First-principles data

crystal	system	theory	remark	result
In-Ga-O in the amorphous phase (In:Ga at. ratio 3:1)	H on metal at an O vacancy holding one H (charge +1)	HSE06 on r²SCAN geometries	such values missed their lab check, which had only other elements; a learned potential made the glass; some sites aren't minima in HSE06; some sites include a lasting rearrangement of the glass	²H NQCC magnitude abs(C_Q), averaged over the 6 sites where it is bonded to 1 In and 1 Ga 0.067 MHz
amorphous Ga-Zn oxide (Ga:Zn = 5:1)	hydroxyl's H at interstitial H (charge +1)	HSE06 on r²SCAN geometries	such values missed their lab check, which had only other elements; a learned potential made the glass; some sites include a lasting rearrangement of the glass	unsigned quadrupolar coupling C_Q of the ²H nucleus, average of 33 sites 0.234 MHz; min. absolute ²H QCC (C_Q, 33 sites) 0.110 MHz; ²H C_Q magnitude (max. of 33 sites) 0.295 MHz; 1σ spread in the magnitude of C_Q(²H) across 33 sites 0.050 MHz; average absolute quadrupolar coupling constant C_Q of H-2, 24 sites with its O bonded to 2 Ga 0.231 MHz; magnitude of the ²H NQCC C_Q, 3-site average for O–H groups bound through O to 2 Ga and 1 Zn 0.275 MHz
amorphous Ga-Zn oxide (Ga:Zn = 2:1)	H on metal at interstitial H (charge -1)	r²SCAN	such values missed their lab check, which had only other elements; a learned potential made the glass; some sites include a lasting rearrangement of the glass; most sites probably have a lower form	unsigned quadrupolar coupling C_Q of the ²H nucleus, average of 32 sites 0.070 MHz; min. absolute ²H QCC (C_Q, 32 sites) 0.043 MHz; ²H C_Q magnitude (max. of 32 sites) 0.088 MHz; 1σ spread in the magnitude of C_Q(²H) across 32 sites 0.012 MHz; ⟨abs(C_Q)⟩ of ²H over 10 sites bonded to 1 Ga 0.074 MHz; ⟨abs(C_Q)⟩ of ²H over 5 sites bonded to 2 Ga 0.075 MHz
amorphous In-Ga-Zn oxide (In:Ga:Zn = 3:1:1)	H on metal at an O vacancy holding one H (charge -1; with two electrons trapped on metals)	r²SCAN	such values missed their lab check, which had only other elements; a learned potential made the glass; most sites may ionize in a larger cell; some sites aren't minima in HSE06; some sites include a lasting rearrangement of the glass; most sites are probably less stable than at charge +1	unsigned quadrupolar coupling C_Q of the ²H nucleus, average of 30 sites 0.060 MHz; min. absolute ²H QCC (C_Q, 30 sites) 0.021 MHz; ²H C_Q magnitude (max. of 30 sites) 0.100 MHz; 1σ spread in the magnitude of C_Q(²H) across 30 sites 0.019 MHz; ⟨abs(C_Q)⟩ of ²H over 5 sites bonded to 2 In 0.046 MHz; ²H NQCC magnitude abs(C_Q), averaged over the 3 sites where it is bonded to 1 In and 1 Ga 0.070 MHz
In-Zn-O in the amorphous phase (In:Zn at. ratio 1:3)	hydroxyl's H at interstitial H (charge -1; with two electrons trapped on metals)	r²SCAN	such values missed their lab check, which had only other elements; a learned potential made the glass; most sites may ionize in a larger cell; most sites include a lasting rearrangement of the glass; most sites are probably less stable than at charge +1	unsigned quadrupolar coupling C_Q of the ²H nucleus, average of 29 sites 0.231 MHz; min. absolute ²H QCC (C_Q, 29 sites) 0.093 MHz; ²H C_Q magnitude (max. of 29 sites) 0.301 MHz; 1σ spread in the magnitude of C_Q(²H) across 29 sites 0.053 MHz; magnitude of the ²H NQCC C_Q, 3-site average for O–H groups bound through O to 2 In and 1 Zn 0.205 MHz; magnitude of the ²H NQCC C_Q, 14-site average for O–H groups bound through O to 1 In and 2 Zn 0.224 MHz